Q: What does r2SCAN+rVV10 give for Bi1 In1(101) in P4/nmm (top layer In, then Bi)?
A: The E_surf is 0.50 J/m2.

Q: What does r²SCAN give for Al1 B8 Ni9(001) in Cmcm (top layer a half layer of Ni, then 2 B)?
A: The E_surf is 2.22 J/m2.

Q: What does r²SCAN give for the (110) surface of B2 YIr in Pm-3m (ending in YIr over YIr)?
A: The E_surf is 1.54 J/m2.

Task: estimate the r²SCAN result for the (10-10) surface of Nd3CuSnS7 in P63 (ending in S over S and Nd).
Answer: E_surf 0.62 J/m2

Q: What does r²SCAN give for La1 N1 Rh2 Si2(103) in I4/mmm (top layer a half layer of N, then Rh)?
A: The E_surf is 1.50 J/m2.

Task: estimate the r²SCAN result for the (110) surface of YbNi4Au in F-43m (ending in half a plane of Ni over YbNi2Au).
Answer: E_surf 1.80 J/m2

Task: estimate the r²SCAN result for In1 Ni2 Tb2(010) in Cmmm (top layer a half layer of In, then Tb).
Answer: E_surf 1.34 J/m2

Q: What does r²SCAN give for Ge2 Nd1 Rh2(001) in I4/mmm (top layer a half layer of Nd, then Ge)?
A: The E_surf is 1.30 J/m2.

Q: What does r²SCAN give for B1 Nd1 O3(001) in Pnma (top layer O, then Nd)?
A: The E_surf is 1.18 J/m2.

Task: estimate the r²SCAN result for the (100) surface of RhSbO4 in I41md (ending in O over RhSbO2).
Answer: E_surf 1.38 J/m2

Task: estimate the r²SCAN result for the (110) surface of VH2 in I4/mmm (ending in half a plane of V over 2 H).
Answer: E_surf 2.25 J/m2

Task: estimate the r²SCAN result for In2 N1 Zr6(111) in Fm3̄m (top layer Zr₃In, then N).
Answer: E_surf 1.54 J/m2

Task: estimate the r²SCAN result for Lu2 O7 Ti2(111) in C2/m (top layer O, then O and Lu).
Answer: E_surf 1.10 J/m2

Task: estimate the r²SCAN result for Cu2 Ge2 U1(101) in I4/mmm (top layer a half layer of U, then Cu).
Answer: E_surf 1.49 J/m2

Task: estimate the r²SCAN result for the (110) surface of Cu2ZrIn in Fm-3m (ending in Cu2ZrIn over Cu2ZrIn).
Answer: E_surf 1.58 J/m2

Task: estimate the r²SCAN result for Au1 Pd2 Sc4 Zn1(011̄8) in R3̄m (top layer Pd, then Sc₄AuZn).
Answer: E_surf 1.28 J/m2